According to r2SCAN+rVV10, C8H9BrN2O4 (space group P-1) has a convex hull distance ΔE_hull of 383 meV per atom, a cohesive energy of 4.64 eV atom⁻¹ and a ρ of 1.92 g/cm³. At the r2SCAN+rVV10 level, Cs2Zn2CrTe4 (space group C2/m) shows a hole eff. mass (3° from bc-plane normal) of 3.1 mₑ, a hole band mass in a direction inclined at 3° to [001] of 15 mₑ and a hole effective mass along [010] of 16 mₑ. According to r2SCAN, intermetallic NbFeRhPt (space group Pmmm) (remark: metallic, and in good metals electrons carry most of the heat) has a bulk-to-shear modulus ratio of 1.87, a longitudinal sound velocity of 5.57 km s⁻¹, a transverse wave speed cT of 3.12 km s⁻¹, an average elastic wave velocity vm of 3.47 km s⁻¹, a Debye temperature of 423 K and an amorphous limit of the lattice thermal conductivity of 1.1 W m-1 K-1. At the r2SCAN level, ScZr3Zn6 (space group P21/m) shows a first-neighbor distance r(Sc–Zn) of 2.71 Å, a nearest-neighbour spacing d(Zn–Zn) of 2.76 Å and a first-neighbor distance r(Zr–Zn) of 2.76 Å. At the r2SCAN level, intermetallic VRh6Zn5 (space group Cmmm) shows an average net Bader charge per V atom of 1.32 e, an average net Bader charge per Rh atom of -0.58 e and an average net Bader charge per Zn atom of 0.43 e. At the r2SCAN level, intermetallic Sr2Au2Al (space group C2/m) shows a L* (CIELAB colour) of 81, a CIELAB red-green coordinate a* of 5, a color parameter b* of 4 and a C* of 6. At the r2SCAN level, the europium vanadium molybdenum oxide Eu2VMoO8 (space group I-4) shows a formation energy from the elements of -2.9 eV atom⁻¹. At the r2SCAN+rVV10 level, BiSbTe3 (space group R3m) shows a modulus of rigidity (G) of 19.1 GPa, a modulus of elasticity in tension of 47.4 GPa, a negative ratio of transverse to axial strain of 0.24, a ρ of 6.98 g/cm³, a bulk modulus B of 27.7 GPa and an AU of 1.7. According to r2SCAN+rVV10 shifted to the HSE06 gap, the cesium lithium neptunium telluride Cs2Li2NpTe4 (space group C2/m) has a refractive index at 589 nm for light polarized at 7° to a of 2.24, a refractive index for 589 nm light polarised at an angle of 40° to the b-axis of 2.50 and a n(589 nm) at 41° from c of 2.63. At the r2SCAN level, intermetallic Pt2AuIn (space group I4/mmm) shows a first-neighbor distance r(Pt–Au) of 2.85 Å and a first-neighbor distance r(Pt–In) of 2.85 Å. According to HSE06, C6H10INO2 (space group P-1) has a calculated min. direct gap of 4.87 eV, a calculated band gap including spin-orbit coupling of 4.70 eV and a calculated Eg^dir (with SOC) of 4.71 eV. According to r2SCAN, LaPaN2Te (space group I4mm) has a formation energy from the elements of -2.0 eV atom⁻¹.